Computed values

Nb9Mo7 in Pm-3m, #221 by anisotropic Eliashberg theory in r2SCAN => anisotropic Eliashberg Tc with the r2SCAN functional (incl. SOC correction, if any) 0.0 K